Calculated properties

rVV10 run on CrFe5Zn2 (I4/mmm) (remark: doubtful; without LO-TO splitting) finished: highest zone-center phonon frequency = 271 cm-1